compound	space group	method	remark	result	measured
Co6Zn2BN	P4/mmm, No. 123	PBE	-	electronic DOS in a window of about ±0.2 eV centered on the Fermi energy 0.916 states/eV per atom; spin polarisation near the Fermi level -32.59 %	-
Cr3Si-type Nb3Si	-	LDA	doubtful	electronic DOS in a window of about ±0.2 eV centered on the Fermi energy 1.303 states/eV per atom	-
bcc W	-	PBEsol	-	electronic DOS in a window of about ±0.2 eV centered on the Fermi energy 0.456 states/eV per atom; average electron speed at the Fermi level 8.199 10⁵ m/s; VRH shear modulus G 155.6 GPa; isotropic Young's modulus in the Voigt–Reuss–Hill (VRH) scheme 402.2 GPa; elastic modulus C11 544.5 GPa; elastic modulus C12 213.0 GPa	shear modulus 150 GPa (approximate), Young's modulus 407 GPa (bcc, 293 K), C11 501 GPa (cubic, single crystal, 293 K), C12 203 GPa (cubic, single crystal, 298 K)
Nb2ZrN3	I4/mmm	revTPSS	-	electronic DOS in a window of about ±0.2 eV centered on the Fermi energy 0.432 states/eV per atom	-